Cr3KO9Ta (Pmn21) | r²SCAN | maximum local spin moment 2.350 μ_B